Task: estimate the HSE06 on r2SCAN geometries result for an O atom (bonded to 3 In and 1 Zn; 3.30 Å from the defect) at an O vacancy with one H 2.3 Å away (charge -1; as H on metal; the missing O was bonded to 1 In and 2 Ga; the metals nearest to the vacant site are Ga at 1.7 Å, In at 1.7 Å, Ga at 2.2 Å, Zn at 3.2 Å and In at 3.2 Å) in amorphous indium gallium zinc oxide with an atomic ratio of In:Ga:Zn = 2:1:1 (remark: such values missed their lab check; a learned potential made the glass; it may ionize in a larger cell; metals trap two of the electrons, and in HSE06 such forms are almost never as stable as charge +1).
Answer: ¹⁷O C_Q -3.13 MHz

Task: estimate the LAK on r2SCAN geometries result for an O atom (bonded to 2 Ga; to 3 Ga without the defect; 2.77 Å from the defect) at an O vacancy with one H 3.4 Å away (charge +1; as H on metal; the missing O was bonded to 1 In and 3 Ga; the metals nearest to the vacant site are Ga at 1.8 Å, Ga at 2.0 Å, Ga at 2.2 Å, In at 2.7 Å and Ga at 3.3 Å) in amorphous indium-gallium oxide (1:2 In:Ga) (remark: such values missed their lab check; a learned potential made the glass).
Answer: ¹⁷O C_Q 4.15 MHz

Task: estimate the DFT (r2SCAN) result for an O atom (bonded to 2 Ga and 1 Zn; 3.60 Å from the defect) at interstitial H (charge +1; as a hydroxyl; nearest metals Ga at 2.4 Å, Ga at 2.5 Å, Zn at 2.6 Å, Zn at 2.7 Å and Ga at 2.9 Å) in amorphous indium gallium zinc oxide with an atomic ratio of In:Ga:Zn = 1:3:6 (remark: such values missed their lab check; a learned potential made the glass).
Answer: ¹⁷O C_Q 4.82 MHz and electric-field-gradient (EFG) asymmetry η 0.39

Q: What does HSE06 on r2SCAN geometries give for an O atom (bonded to 3 Ga at 1.88 to 1.95 Å) (the lower in coupling of 2 such) in amorphous indium-gallium oxide (1:5 In:Ga) (defect-free quenched configuration #8) (remark: such values missed their lab check; a learned potential made the glass)?
A: The ¹⁷O C_Q is 4.68 MHz.

Task: estimate the DFT (r2SCAN) result for an O atom (bonded to 4 Ga; to 3 Ga without the defect; 3.26 Å from the defect) at interstitial H (charge -1; as a hydroxyl; nearest metals Ga at 2.5 Å, Ga at 2.5 Å, Ga at 2.8 Å, Ga at 2.9 Å and Ga at 3.1 Å) in amorphous Ga2O3 (a-Ga2O3) (remark: such values missed their lab check; a learned potential made the glass; metals trap two of the electrons).
Answer: ¹⁷O C_Q 3.97 MHz and electric-field-gradient (EFG) asymmetry η 0.70

Task: estimate the DFT (r2SCAN) result for an O atom (bonded to 2 In and 1 Ga; to 2 In, 1 Ga and 1 Zn without the defect; 3.42 Å from the defect) at interstitial H (charge -1; as a hydroxyl; nearest metals Ga at 2.3 Å, Zn at 2.5 Å, Ga at 2.5 Å, Ga at 2.8 Å and Zn at 3.0 Å) in amorphous indium gallium zinc oxide with an atomic ratio of In:Ga:Zn = 1:1:2 (remark: such values missed their lab check; a learned potential made the glass; metals trap two of the electrons, and in HSE06 such forms are almost never as stable as charge +1; includes a lasting rearrangement of the glass).
Answer: ¹⁷O C_Q 5.05 MHz and electric-field-gradient (EFG) asymmetry η 0.27

Task: estimate the LAK on r2SCAN geometries result for an O atom (bonded to 4 In; 2.61 Å from the defect) at an O vacancy holding one H (charge -1; as H on metal; the missing O was bonded to 3 In; nearest metals In at 1.7 Å, In at 1.9 Å, In at 2.3 Å, Zn at 3.0 Å and In at 3.8 Å) in amorphous indium-zinc oxide (5:1 In:Zn) (remark: such values missed their lab check; a learned potential made the glass; it may ionize in a larger cell; metals trap two of the electrons, and in HSE06 such forms are almost never as stable as charge +1).
Answer: ¹⁷O C_Q 2.20 MHz

Task: estimate the LAK on r2SCAN geometries result for an O atom (bonded to 2 In and 1 Ga; 2.80 Å from the defect) at interstitial H (charge +1; as a hydroxyl; nearest metals In at 2.6 Å, In at 2.6 Å, Ga at 2.6 Å, Ga at 2.7 Å and In at 3.0 Å) in amorphous indium gallium zinc oxide with an atomic ratio of In:Ga:Zn = 3:2:1 (remark: such values missed their lab check; a learned potential made the glass).
Answer: ¹⁷O C_Q 4.88 MHz

Task: estimate the HSE06 on r2SCAN geometries result for an O atom (bonded to 1 In and 3 Zn; 3.18 Å from the defect) at an O vacancy holding one H (charge +1; as H on metal; the missing O was bonded to 2 In and 1 Zn; nearest metals Zn at 2.0 Å, In at 2.1 Å, In at 2.5 Å, Zn at 2.8 Å and Zn at 3.2 Å) in amorphous indium-zinc oxide (1:5 In:Zn) (remark: such values missed their lab check; a learned potential made the glass).
Answer: ¹⁷O C_Q 2.75 MHz

Q: What does DFT (r2SCAN) give for an O atom (bonded to 1 In and 3 Zn; to 2 In and 2 Zn without the defect; 1.55 Å from the defect) at an O vacancy with one H 3.3 Å away (charge -1; as H on metal; the missing O was bonded to 2 In and 2 Zn; the metals nearest to the vacant site are In at 1.6 Å, Zn at 1.8 Å, Zn at 2.0 Å, Zn at 2.3 Å and Zn at 3.6 Å) in amorphous indium gallium zinc oxide with an atomic ratio of In:Ga:Zn = 5:1:6 (remark: such values missed their lab check; a learned potential made the glass; it may ionize in a larger cell; metals trap two of the electrons, and in HSE06 such forms are almost never as stable as charge +1)?
A: The ¹⁷O C_Q is -2.12 MHz and the electric-field-gradient (EFG) asymmetry η is 0.57.

Task: estimate the LAK on r2SCAN geometries result for an O atom (bonded to 3 In and 1 Zn; 3.18 Å from the defect) at interstitial H (charge +1; as a hydroxyl; nearest metals Zn at 2.5 Å, Zn at 2.6 Å, Zn at 2.6 Å, In at 2.6 Å and In at 2.8 Å) in amorphous indium-zinc oxide (1:1 In:Zn) (remark: such values missed their lab check; a learned potential made the glass).
Answer: ¹⁷O C_Q -2.72 MHz

Q: What does HSE06 on r2SCAN geometries give for an O atom (bonded to 2 Ga and 1 Zn; 2.94 Å from the defect) at an O vacancy (charge 0; the missing O was bonded to 2 Ga and 1 Zn; nearest metals Ga at 1.6 Å, Ga at 1.7 Å, Zn at 2.6 Å, Ga at 3.0 Å and Ga at 3.3 Å) in amorphous gallium-zinc oxide (5:1 Ga:Zn) (remark: such values missed their lab check; a learned potential made the glass)?
A: The ¹⁷O C_Q is 5.07 MHz.